Simulation summary

When antipolar orthorhombic (Pbca) HfO2 with Ba on 3.12% of the cation sites and compensating vacancies on 1.56% of the O sites (clamped to the polar phase's (001) plane at +1% biaxial strain, in its own lowest orientation, one quasi-random Hf31BaO63 cell) is calculated with r2SCAN+rVV10, the average QTAIM atomic charge of Ba is 1.54 e, the average QTAIM atomic charge of Hf is 2.73 e and the average QTAIM atomic charge of O is -1.36 e.